First-principles data

formula & case & theory & remark & result \\
\hline
otherwise H-covered 4H-SiC(000-1) with bilayer steps & reaction H(g) + Cl* → HCl(g) (abstraction by a radical) at a surface Si atom at a step's edge, a neighbouring Si bears H, 2.62 nm² cell & r²SCAN+rVV10 & - & R(H-Cl) in the transition-state geometry, new bond 1.53 Å; TS bond length of the Si–Cl bond that is cleaved 2.44 Å; lower-bound estimate of the transition structure's imaginary frequency 236 cm-1 \\
amorphous HfO$_2$ with 6.7×10¹⁴ OH/cm² & reaction O-H* + HfCp(NMe2)3 → O-Hf(C5H5)(NMe2)2* + HNMe2 (HfCp(NMe2)3 = (cyclopentadienyl)tris(dimethylamido)hafnium) at a full inhibitor layer of butylamine (bound by BuNH2 + OH* → C4H10N* + H2O; 4.2 per nm²), 1.19 nm² surface unit cell & rev-vdW-DF2//r²SCAN+rVV10 & not checked against measurements; a spectator ligand has slipped on or left its metal; a surface atom is drawn up, over an unknown barrier; one patch of a glass that a learned potential made & ΔE$_{rxn}$ (separated reactants → adsorbed products) 2.32 eV \\
gas-phase ion-pair dissociation e⁻ + PbOCl → PbO⁺ + Cl⁻ + e⁻ & - & B2GP-PLYP-D3(BJ)//ωB97X-D3(BJ) & not checked against measurements & 0 K thermochemical threshold energy 7.49 eV \\
wurtzite gallium(III) nitride & gallium vacancy neighboring a substitutional oxygen impurity at the nitrogen site, charge +1, spin 3/2, about Cs symmetry, nucleus: Ga with 4 N at 1.93 to 1.94 Å, 1.93 Å from the atom with the most spin, mean of 2 alike, the lower in isotropic coupling's size of 2 such & hybrid DFT (HSE06) & a state with opposed spins is lower; the ground state is unsure; the isotropic part lacks core polarization & Fermi contact term for ⁶⁹Ga -35.3 MHz; anisotropic part (A∥ − a$_{iso}$)/2 of the ⁶⁹Ga hyperfine interaction -0.34 MHz \\
h-BN-like Al$_{0.67}$Sc$_{0.33}$N with 8.33% La substitution on the cation sublattice, layers constrained to be planar & stress-free, Al$_{28}$Sc$_{16}$La$_4$N$_{48}$ SQS supercell, one configuration & DFT (PBEsol) & not checked against measurements & unit-cell dimension a 3.526 Å; lattice parameter c 4.381 Å \\
substitutional Ti at a lattice site 2.3 Å below the stepped Ru(10-15) surface & - & BEEF-vdW on rescaled rev-vdW-DF2 geometries & the same calculation in rev-vdW-DF2 missed its lab check on pure metals & ΔE$_{sub}$ (Ti from Ti(s), Ru to Ru(s)) -1.58 eV; seg. energy (ref. like site at depth 3.9 Å, negative favors this site) -0.37 eV \\
a-InGaZnO (In:Ga:Zn = 2:1:2) & In atom (neighbours O at 2.11, 2.19, 2.24, 2.26 and 2.27 Å; H at 1.86 Å; nearest metal In at 3.26 Å; 1.86 Å from the defect) at interstitial H (charge -1; as H on metal; nearest metals In at 1.9 Å, In at 2.0 Å, Zn at 3.1 Å, Zn at 3.3 Å and Zn at 3.5 Å) & r²SCAN ΔSCF & not checked against measurements; a learned potential made the glass; usually not the lowest form at this charge; includes a lasting rearrangement of the glass; without the cell's charged background, about 0.2 eV higher per unit of positive charge & indium 3d core-level binding energy minus its mean value in the film without defects -0.07 eV \\
reaction IrCl(CO)(g) + e⁻ → Ir(CO)⁻(g) + Cl(g) & - & ωB97M-V//ωB97X-D3(BJ) & not checked against measurements; unsure, as CCSD(T) disagrees; includes a large, rough spin-orbit shift & 0 K thermochemical threshold energy 2.61 eV \\
the reaction Al(CH3)Cl2* → Al(CH3)Cl* + Cl* on Al-terminated γ-TiAl(110) & - & harmonic transition-state theory on optB88-vdW//rev-vdW-DF2 & the same calculation in rev-vdW-DF2 missed its lab check on barriers & 200 °C forward rate constant, log10(k/s⁻¹) 10.6; 300 °C forward rate constant, log10(k/s⁻¹) 11.0; 400 °C forward rate constant, log10(k/s⁻¹) 11.3; log10 of the reverse rate constant in s⁻¹ at 300 °C, per site at unit coverages 12.3; log10 of the fraction of gas-phase collisions with the surface that lead to reaction at 300 °C 0.0 \\
a-SiO$_2$ surface, OH coverage 4.1 nm⁻² & reaction O-H* + O-AlCl2* → (O)2AlCl* + HCl (later ligand exchange; following O-H* + AlCl3 → O-AlCl2* + HCl; the grafted Al is bonded to one O and one OH of the surface), surface cell area 1.45 nm² & ωB97M-V//r²SCAN+rVV10 & not checked against measurements; one patch of a glass that a learned potential made; other bonds change too & reaction energy including product desorption 1.80 eV; reaction energy to the adsorbed products, before desorption 1.04 eV; desorption energy of the gaseous product 0.76 eV \\
gas-phase reaction CH2CHNH2 → CH2CH + NH2 & - & ωB97M(2)//PBE0-D3(BJ) & not checked against measurements & enthalpy of reaction at 298 K 435.3 kJ/mol \\
reaction Mo((CH3)3CN)2(N(CH3)2)2* → Mo((CH3)3CN)2(N(CH3)2)* + N(CH3)2* on Mo(110) precovered with 4.6 NH per nm² & 1.75 nm² surface supercell & rev-vdW-DF2 & this method missed its lab check on clean surfaces' barriers & E$_a$ from the adsorbed reactant 0.41 eV; transition-state level on the energy profile, with the gas-phase reactant as zero -3.10 eV; E$_{TS}$(covered) − E$_{TS}$(clean), both relative to the gas phase 0.87 eV \\
amorphous Ga2O3 & O atom (bonded to 3 Ga; 2.98 Å from the defect) at an O vacancy (charge 0; the missing O was bonded to 3 Ga; nearest metals Ga at 1.3 Å, Ga at 1.7 Å, Ga at 2.4 Å, Ga at 3.3 Å and Ga at 3.7 Å) & DFT (r2SCAN) & such values missed their lab check; a learned potential made the glass & nuclear quadrupole coupling constant C_Q of ¹⁷O 6.06 MHz; electric-field-gradient (EFG) asymmetry η 0.05 \\
gaseous GeH3Cl & name: chlorogermane & CCSD(T)//ωB97X-D3(BJ) & - & vertical ionization energy 11.37 eV \\
a-HfSiO$_4$ & one Ne atom, in the ring of 4 Hf, 2 Si and 6 O forming one cell's limiting constriction, whose centre lies 1.99 Å from the nearest atom of the undistorted network, shortest contact 2.41 Å for Ne···O & PBE0-D3(BJ) on r²SCAN+rVV10 geometries & not checked against measurements; a learned potential made the glass & E$_a$ for permeation (highest transition state on the easiest route through the glass vs. the free gas) 0.60 eV; migration barrier from the lowest-energy site to the highest saddle point on the most favorable path through the glass 0.70 eV \\
amorphous In-Ga-Zn oxide (In:Ga:Zn = 4:1:1) & Zn atom (neighbours O at 1.92, 1.98 and 2.06 Å; H at 1.74 Å; nearest metal Zn at 2.74 Å; 1.74 Å from the defect) at interstitial H (charge -1; as H on metal; nearest metals Zn at 1.7 Å, In at 2.3 Å, In at 2.4 Å, In at 2.5 Å and In at 3.0 Å) & HSE06 on r²SCAN geometries & such values missed their lab check; a learned potential made the glass; usually not the lowest form at this charge; includes a lasting rearrangement of the glass; the sign means little, as η is near 1 & ⁶⁷Zn quadrupolar coupling constant C_Q 24.0 MHz; electric-field-gradient (EFG) asymmetry η 0.92 \\
bare amorphous InGaZnO$_4$ substrate & C atom (in CH3; bonded to 3 H, and to In of the surface) of reacted (3-dimethylaminopropyl)dimethylindium (split into C6H15InN (on O) and CH3 (on In)), adsorption density 0.86 nm⁻² & r²SCAN ΔSCF on r²SCAN+rVV10 geometries & not checked against measurements; one small patch, and a learned potential made the glass; other products may be lower & core-level C 1s binding-energy shift (relative to C bonded to 3 H and In in gaseous InMe2(dmp)) 0.78 eV; initial-state part of the C 1s shift (relative to C bonded to 3 H and In in gaseous InMe2(dmp)) 1.88 eV; final-state (screening) part of the C 1s shift (relative to C bonded to 3 H and In in gaseous InMe2(dmp)) -1.10 eV \\
bare Pt(111) & ordered monolayer of the thiol C4H10S (R-SH → RS* + ½ H2, R = butyl), 4.28 molecules per nm², 2 per cell & BEEF-vdW on rev-vdW-DF2 geometries & this kind of calculation missed its lab check; such changes were mostly too negative & coating-induced work function change -2.07 eV \\
AlHCl adsorbed on Cu(111) & - & optB88-vdW//rev-vdW-DF2 & the same calculation in rev-vdW-DF2 missed its lab check & formation energy with respect to solid Al and gas-phase HCl -1.83 eV \\
surface reaction Rh(CH$_3$)(PF$_3$)$_2$_ads → Rh(PF$_3$)$_2$_ads + CH$_3$_ads over Rh(211) & - & harmonic transition-state theory on RPBE//rev-vdW-DF2 & - & 200 °C forward rate constant, log10(k/s⁻¹) 11.9; 300 °C forward rate constant, log10(k/s⁻¹) 12.1; 400 °C forward rate constant, log10(k/s⁻¹) 12.3; log10 of the reverse rate constant in s⁻¹ at 300 °C, per site at unit coverages 3.0 \\
gas-phase dissociative ionization e⁻ + SiCl(OEt) → Si(OEt) + Cl⁺ + 2 e⁻ & - & PBE0-D3(BJ)//ωB97X-D3(BJ) & not checked against measurements & 0 K thermochemical threshold energy 17.57 eV \\
gas-phase ion-pair formation e⁻ + BBr3(thf) → BBr3⁻ + THF⁺ + e⁻ & thf: tetrahydrofuran & PBE0-D3(BJ)//ωB97X-D3(BJ) & not checked against measurements & 0 K thermochemical threshold energy 8.88 eV \\
N on O's site in amorphous In-Ga oxide (In:Ga = 1:1) & at an O site originally bonded to Ga at 2.02 Å, In at 2.09 Å, In at 2.17 Å, In at 2.33 Å & DD-PBE0 & a learned potential made the glass; not checked against measurements, and a related check on crystals missed; one site in one model & transition level ε(+1/-1) measured down from the CBM 1.88 eV; transition level ε(+1/-1) measured from the VBM 1.90 eV \\
the gas-phase dissociative electron attachment e⁻ + BMe2(StBu) → BMe2 + StBu⁻ & - & PBE0-D3(BJ)//ωB97X-D3(BJ) & not checked against measurements & 0 K thermochemical threshold energy 2.49 eV \\